Within r²SCAN, Mn on N's site in Ti2AlN [P63/mmc] (remark: not checked against measurements) is found to have a solution energy of Mn relative to bulk Mn and N2 of 8.49 eV.